{"compound": "monoclinic ordered CaSi0.25Ge0.75", "space_group": "Cm", "method": "r²SCAN", "bulk elastic modulus [GPa]": 53}
{"compound": "orthorhombic Hf2PdC", "space_group": "Cmcm", "method": "SevenNet-l3i5 (machine-learned potential)", "bulk elastic modulus [GPa]": 160}